low-density amorphous SiO$_2$ network, one Xe atom, one amorphous cell, at its Si8O8 ring bottleneck, nearest atom 2.7 Å from the center in the gas-free matrix, minimum penetrant–matrix distance Xe–O 3.03 Å by PBE0-D3(BJ) on r2SCAN+rVV10 geometries (remark: not checked against measurements; the glass is a bond-switching model) => barrier to permeation (highest point of the easiest path through the glass, relative to the free gas) 0.36 eV, barrier to diffusion (highest point of the easiest path through the glass, relative to the lowest site) 0.80 eV
porous OSG low-k dielectric (SiCOH) with Si:CH3 = 3:2 (represented by Si$_{27}$C$_{18}$O$_{45}$H$_{54}$), one HF molecule, bottleneck geometry for a single cell: centre to nearest atom of the empty glass 2.18 Å, shortest guest–glass separation H···H 2.25 Å by r2SCAN+rVV10 (remark: not checked against measurements; the glass is a bond-switching model; a lower path may be missing) => barrier to permeation (highest point of the easiest path through the glass, relative to the free gas) -0.24 eV, barrier to diffusion (highest point of the easiest path through the glass, relative to the lowest site) 0.29 eV, zero-point correction to the barrier to permeation 0.03 eV